Simulation summary

Calculations on a 2D sheet of W2S3Se with DFT (PBEsol) (remark: doubtful) yield an electron affinity of 3.5 eV.